| formula | symmetry | theory | remark | polycrystalline transverse sound velocity [km/s] | Debye temperature from elastic constants [K] |
|---|---|---|---|---|---|
| La6Sb3SeS2 | C2/m | MACE-MPA-0 (machine-learned potential) | - | 2.397 | 252.6 |
| Zn4S2SeTe | Pm | PBEsol | - | 2.401 | 285.3 |
| Na2CdSnSeS3 | P1 | MACE-MPA-0 (machine-learned potential) | - | 1.607 | 176.1 |
| Cs4Sn3PbSb4 (cesium tin lead antimonide) | P3m1 | PBEsol | - | 1.467 | 141.9 |
| Pb6Se5 (lead selenide) | C2/m | PBEsol | - | 1.411 | 152.3 |
| Fe6CoNi2Si3 (iron cobalt nickel silicide) | Imm2 | SevenNet-0 (machine-learned potential) | - | 2.265 | 342.3 |
| CrB-type CaSi | Cmcm | PBEsol | - | 4.087 | 472.3 |
| Rh2Ni intermetallic | Immm | r2SCAN | - | 3.263 | 464.4 |
| VCr7 | Pm-3 | SevenNet-0 (machine-learned potential) | - | 2.892 | 424.6 |
| ZnSbO2I | P21/m | r2SCAN | doubtful: it relaxed to a cell whose proportions differ from the given one's by over 8% | 1.639 | 194.1 |
| ordered In0.2Al0.8N | R3m | PBEsol | - | 4.744 | 698.6 |
| Hf2ZrRu3Fe3Si3 | Imm2 | MACE-MPA-0 (machine-learned potential) | - | 3.031 | 418.8 |
| Sr6SSe3Te2 | C2/m | PBEsol | - | 2.402 | 251.6 |
| Cs2RuClBr5 | I4mm | PBEsol | - | 1.156 | 120.8 |
| GaB4P4Sb | Imm2 | PBEsol | - | 4.956 | 671.7 |
| CdAl2GeSbAs3 | Cm | LDA | - | 2.637 | 300.6 |
| Sr4SeTeS2 | Cmmm | PET-OMat-S (machine-learned potential) | - | 2.541 | 265.8 |
| Mg2Al3GaO8 (magnesium aluminum gallium oxide) | R-3m | PBEsol | - | 4.818 | 748.8 |
| Sr6Te2S3Se | C2 | PET-OMAD-S (machine-learned potential) | - | 2.480 | 262.6 |
| In2Al3P3As2 | R3m | PBEsol | - | 3.047 | 354.0 |
| SnV2O6 (tin vanadium oxide) | C2/c | PBEsol | - | 2.636 | 394.1 |
| CuAgCdSnS2Se2 | P1 | PBEsol | - | 1.851 | 216.0 |
| Fr2Na3Br2Cl3 | Cm | PET-MAD-S 1.6 (machine-learned potential) | - | 1.280 | 132.9 |
| ordered Mg0.5Hg0.5S | Cm | PBEsol | - | 1.978 | 236.7 |